| Formula | Symmetry | Method | Remark | Result |
|---|---|---|---|---|
| Ba₂ScAlSe₅ | Cmc2₁ | r²SCAN+rVV10 shifted to the HSE06 gap | - | computed blueshift of the absorption onset from the bandgap 0.55 eV; photon energy at which the direct absorption coefficient reaches 10 μm⁻¹ 3.51 eV; direct absorption coefficient at 589 nm 0.00 per μm; ideal solar conversion efficiency of a 0.5 micron thick PV cell without phonon-assisted absorption 5.4 % |
| HgSeCl | P1̄ | r²SCAN+rVV10 shifted to the HSE06 gap | - | computed blueshift of the absorption onset from the bandgap 0.24 eV; photon energy at which the direct absorption coefficient reaches 10 μm⁻¹ 2.53 eV; direct absorption coefficient at 589 nm 5.7 per μm; ideal solar conversion efficiency of a 0.5 micron thick PV cell without phonon-assisted absorption 24.5 % |
| Cs₂Rb₃AtO₆ | C2/m | r²SCAN shifted to the HSE06 gap | - | computed blueshift of the absorption onset from the bandgap 0.42 eV; photon energy at which the direct absorption coefficient reaches 10 μm⁻¹ 3.57 eV; direct absorption coefficient at 589 nm 0.00 per μm; ideal solar conversion efficiency of a 0.5 micron thick PV cell without phonon-assisted absorption 4.3 % |
| BaCaGe | Pnma | r²SCAN shifted to the HSE06 gap | - | computed blueshift of the absorption onset from the bandgap 0.03 eV; photon energy at which the direct absorption coefficient reaches 10 μm⁻¹ 1.34 eV; direct absorption coefficient at 589 nm 41 per μm; ideal solar conversion efficiency of a 0.5 micron thick PV cell without phonon-assisted absorption 21.5 % |
| Cs₂CuHgBr₆ | I4/mmm | r²SCAN+rVV10 shifted to the HSE06 gap | - | computed blueshift of the absorption onset from the bandgap 0.05 eV; photon energy at which the direct absorption coefficient reaches 10 μm⁻¹ 1.70 eV; direct absorption coefficient at 589 nm 0.00 per μm; ideal solar conversion efficiency of a 0.5 micron thick PV cell without phonon-assisted absorption 24.6 % |
| TlCo₂O₄ | P2/m | r²SCAN+U shifted to the HSE06 gap | - | computed blueshift of the absorption onset from the bandgap 0.45 eV; photon energy at which the direct absorption coefficient reaches 10 μm⁻¹ 1.81 eV; direct absorption coefficient at 589 nm 38 per μm; ideal solar conversion efficiency of a 0.5 micron thick PV cell without phonon-assisted absorption 20.1 % |
| Hf3N4 | Pnma | r²SCAN shifted to the HSE06 gap | - | computed blueshift of the absorption onset from the bandgap 0.46 eV; photon energy at which the direct absorption coefficient reaches 10 μm⁻¹ 3.43 eV; direct absorption coefficient at 589 nm 0.11 per μm; ideal solar conversion efficiency of a 0.5 micron thick PV cell without phonon-assisted absorption 12.7 % |
| AcBi2O4At | P4/mmm | r²SCAN shifted to the HSE06 gap + SOC | - | computed blueshift of the absorption onset from the bandgap 0.04 eV; photon energy at which the direct absorption coefficient reaches 10 μm⁻¹ 1.61 eV; direct absorption coefficient at 589 nm 8.7 per μm; ideal solar conversion efficiency of a 0.5 micron thick PV cell without phonon-assisted absorption 14.8 % |
| Zn₃PCl₃ | Pm | r²SCAN+rVV10 shifted to the HSE06 gap | - | computed blueshift of the absorption onset from the bandgap 0.86 eV; photon energy at which the direct absorption coefficient reaches 10 μm⁻¹ 4.36 eV; direct absorption coefficient at 589 nm 0.00 per μm; ideal solar conversion efficiency of a 0.5 micron thick PV cell without phonon-assisted absorption 2.5 % |
| CsFe2Cl6 | C2 | r²SCAN+U+rVV10 shifted to the HSE06 gap | - | computed blueshift of the absorption onset from the bandgap 0.87 eV; photon energy at which the direct absorption coefficient reaches 10 μm⁻¹ 3.10 eV; direct absorption coefficient at 589 nm 0.14 per μm; ideal solar conversion efficiency of a 0.5 micron thick PV cell without phonon-assisted absorption 9.1 % |
| Ag₂ZnGeS₄ | Pmn2₁ | r²SCAN shifted to the HSE06 gap | - | computed blueshift of the absorption onset from the bandgap 0.17 eV; photon energy at which the direct absorption coefficient reaches 10 μm⁻¹ 3.38 eV; direct absorption coefficient at 589 nm 1.1 per μm; ideal solar conversion efficiency of a 0.5 micron thick PV cell without phonon-assisted absorption 20.0 % |
| Li2Tl3Br5 | Immm | r²SCAN shifted to the HSE06 gap + SOC | - | computed blueshift of the absorption onset from the bandgap 0.46 eV; photon energy at which the direct absorption coefficient reaches 10 μm⁻¹ 3.83 eV; direct absorption coefficient at 589 nm 0.00 per μm; ideal solar conversion efficiency of a 0.5 micron thick PV cell without phonon-assisted absorption 3.6 % |
| Sb₂Te₃ | P3̄m1 | r²SCAN+rVV10 shifted to the HSE06 gap | - | computed blueshift of the absorption onset from the bandgap 0.18 eV; photon energy at which the direct absorption coefficient reaches 10 μm⁻¹ 1.05 eV; direct absorption coefficient at 589 nm 91 per μm; ideal solar conversion efficiency of a 0.5 micron thick PV cell without phonon-assisted absorption 16.0 % |
| Ga₂Te₂Se | Cc | r²SCAN+rVV10 shifted to the HSE06 gap | - | computed blueshift of the absorption onset from the bandgap 0.13 eV; photon energy at which the direct absorption coefficient reaches 10 μm⁻¹ 2.34 eV; direct absorption coefficient at 589 nm 5.1 per μm; ideal solar conversion efficiency of a 0.5 micron thick PV cell without phonon-assisted absorption 27.8 % |
| AgInHfS₃ | Cmcm | r²SCAN shifted to the HSE06 gap | - | computed blueshift of the absorption onset from the bandgap 0.03 eV; photon energy at which the direct absorption coefficient reaches 10 μm⁻¹ 1.48 eV; direct absorption coefficient at 589 nm 15 per μm; ideal solar conversion efficiency of a 0.5 micron thick PV cell without phonon-assisted absorption 32.6 % |
| Ba₂GaSe₄ | P2₁/c | r²SCAN+rVV10 shifted to the HSE06 gap | - | computed blueshift of the absorption onset from the bandgap 0.05 eV; photon energy at which the direct absorption coefficient reaches 10 μm⁻¹ 3.78 eV; direct absorption coefficient at 589 nm 1.2 per μm; ideal solar conversion efficiency of a 0.5 micron thick PV cell without phonon-assisted absorption 18.4 % |
| KTl₂WCl₈ | P2/m | r²SCAN+U+rVV10 shifted to the HSE06 gap | - | computed blueshift of the absorption onset from the bandgap 0.13 eV; photon energy at which the direct absorption coefficient reaches 10 μm⁻¹ 1.52 eV; direct absorption coefficient at 589 nm 9.5 per μm; ideal solar conversion efficiency of a 0.5 micron thick PV cell without phonon-assisted absorption 29.6 % |
| SrCoRuO₆ | P312 | r²SCAN+U shifted to the HSE06 gap | - | computed blueshift of the absorption onset from the bandgap 0.38 eV; photon energy at which the direct absorption coefficient reaches 10 μm⁻¹ 1.55 eV; direct absorption coefficient at 589 nm 27 per μm; ideal solar conversion efficiency of a 0.5 micron thick PV cell without phonon-assisted absorption 21.9 % |
| RbPr₂CuS₄ | Cmcm | r²SCAN+rVV10 shifted to the HSE06 gap | 4f levels left out | computed blueshift of the absorption onset from the bandgap 1.14 eV; photon energy at which the direct absorption coefficient reaches 10 μm⁻¹ 3.35 eV; direct absorption coefficient at 589 nm 0.80 per μm; ideal solar conversion efficiency of a 0.5 micron thick PV cell without phonon-assisted absorption 13.7 % |
| Ag₃CuS₂ | I4₁/a | r²SCAN shifted to the HSE06 gap | - | computed blueshift of the absorption onset from the bandgap 0.18 eV; photon energy at which the direct absorption coefficient reaches 10 μm⁻¹ 2.63 eV; direct absorption coefficient at 589 nm 0.62 per μm; ideal solar conversion efficiency of a 0.5 micron thick PV cell without phonon-assisted absorption 18.0 % |
| BaHoFe₂O₅ | Pmma | r²SCAN+U shifted to the HSE06 gap | 4f levels left out | computed blueshift of the absorption onset from the bandgap 0.38 eV; photon energy at which the direct absorption coefficient reaches 10 μm⁻¹ 3.23 eV; direct absorption coefficient at 589 nm 0.14 per μm; ideal solar conversion efficiency of a 0.5 micron thick PV cell without phonon-assisted absorption 8.2 % |
| Na₃Sr₃Bi₂Sb | P6̄2m | r²SCAN shifted to the HSE06 gap + SOC | - | computed blueshift of the absorption onset from the bandgap 0.17 eV; photon energy at which the direct absorption coefficient reaches 10 μm⁻¹ 1.84 eV; direct absorption coefficient at 589 nm 25 per μm; ideal solar conversion efficiency of a 0.5 micron thick PV cell without phonon-assisted absorption 22.8 % |
| Li6IrO6 | R-3 | r²SCAN shifted to the HSE06 gap | - | computed blueshift of the absorption onset from the bandgap 0.05 eV; photon energy at which the direct absorption coefficient reaches 10 μm⁻¹ 2.42 eV; direct absorption coefficient at 589 nm 0.00 per μm; ideal solar conversion efficiency of a 0.5 micron thick PV cell without phonon-assisted absorption 14.0 % |
| Rb5LiSb2 | P63/mmc | r²SCAN+rVV10 shifted to the HSE06 gap | - | computed blueshift of the absorption onset from the bandgap 0.42 eV; photon energy at which the direct absorption coefficient reaches 10 μm⁻¹ 2.01 eV; direct absorption coefficient at 589 nm 13 per μm; ideal solar conversion efficiency of a 0.5 micron thick PV cell without phonon-assisted absorption 18.4 % |
| RbCmS4 | P4/nbm | r²SCAN+rVV10 shifted to the HSE06 gap | - | computed blueshift of the absorption onset from the bandgap 0.71 eV; photon energy at which the direct absorption coefficient reaches 10 μm⁻¹ 3.25 eV; direct absorption coefficient at 589 nm 0.00 per μm; ideal solar conversion efficiency of a 0.5 micron thick PV cell without phonon-assisted absorption 5.2 % |
| KMoH2Br8 | P-1 | r²SCAN+U+rVV10 shifted to the HSE06 gap | - | computed blueshift of the absorption onset from the bandgap 0.06 eV; photon energy at which the direct absorption coefficient reaches 10 μm⁻¹ 1.34 eV; ideal solar conversion efficiency of a 0.5 micron thick PV cell without phonon-assisted absorption 31.0 % |
| InSnVCl₆ | P312 | r²SCAN+U+rVV10 shifted to the HSE06 gap | - | computed blueshift of the absorption onset from the bandgap 0.05 eV; photon energy at which the direct absorption coefficient reaches 10 μm⁻¹ 1.74 eV; direct absorption coefficient at 589 nm 14 per μm; ideal solar conversion efficiency of a 0.5 micron thick PV cell without phonon-assisted absorption 25.8 % |
| Cs₂BaU₂Se₇ | I4/mmm | r²SCAN+rVV10 shifted to the HSE06 gap | - | computed blueshift of the absorption onset from the bandgap 0.24 eV; photon energy at which the direct absorption coefficient reaches 10 μm⁻¹ 1.77 eV; direct absorption coefficient at 589 nm 16 per μm; ideal solar conversion efficiency of a 0.5 micron thick PV cell without phonon-assisted absorption 26.4 % |
| AgZnPdF₆ | C2/c | r²SCAN shifted to the HSE06 gap | - | computed blueshift of the absorption onset from the bandgap 0.06 eV; photon energy at which the direct absorption coefficient reaches 10 μm⁻¹ 2.01 eV; direct absorption coefficient at 589 nm 25 per μm; ideal solar conversion efficiency of a 0.5 micron thick PV cell without phonon-assisted absorption 25.4 % |
| PaUO4 | I41/amd | r²SCAN+U shifted to the HSE06 gap | - | computed blueshift of the absorption onset from the bandgap 0.13 eV; photon energy at which the direct absorption coefficient reaches 10 μm⁻¹ 0.70 eV; ideal solar conversion efficiency of a 0.5 micron thick PV cell without phonon-assisted absorption 12.9 % |
| Sr₃CaMn₂O₈ | P4mm | r²SCAN+U shifted to the HSE06 gap | - | computed blueshift of the absorption onset from the bandgap 0.22 eV; photon energy at which the direct absorption coefficient reaches 10 μm⁻¹ 3.26 eV; direct absorption coefficient at 589 nm 0.00 per μm; ideal solar conversion efficiency of a 0.5 micron thick PV cell without phonon-assisted absorption 10.2 % |
| AgRuTeO₆ | P3̄1c | r²SCAN shifted to the HSE06 gap | - | computed blueshift of the absorption onset from the bandgap 0.04 eV; photon energy at which the direct absorption coefficient reaches 10 μm⁻¹ 1.52 eV; direct absorption coefficient at 589 nm 34 per μm; ideal solar conversion efficiency of a 0.5 micron thick PV cell without phonon-assisted absorption 29.6 % |